Computed values

Q: What does r2SCAN give for CoZnGe (F-43m)?
A: The bulk modulus B is 136 GPa.